r2SCAN with half a core hole predicts that an O atom (neighbours Ga at 1.80 Å (which has 4 O), Ga at 1.86 Å (4 O), In at 2.38 Å (6 O)) in non-crystalline InGaZnO4 formed by cooling at 270 kelvin per picosecond (melt-quench model no. 1, without defects, 1 eV smearing, energy calibration from the experimental ZnO peak position) (remark: such values missed their lab check; a learned potential made the glass) has an O K-edge absorption threshold (taken at a cross-section of 0.25 Mb) of 532.58 eV, a centre of gravity of the oxygen K-edge X-ray absorption spectrum over 528–548 eV of 538.88 eV, a location of the 1st of 3 maxima in the O K-edge absorption cross-section of 534.9 eV, an O K-edge photoabsorption peak location (no. 2 of 3) of 539.0 eV and an energy of the 3rd of 3 peaks in the O K-edge XAS spectrum of 542.1 eV.